Task: estimate the DFT-LDA result for Y2Ga2AlInN6 [P1, no. 1] (uniaxially strained by -0.75% along [001]).
Answer: cell volume per atom 13 Å^3/atom